r²SCAN+U predicts that VScFe2O6 [R3] has a shear modulus G of 83 GPa and an elastic modulus of 220 GPa.
r2SCAN gives Ir5NiCo4 [Amm2] a shear modulus G of 143 GPa and an elastic modulus of 369 GPa.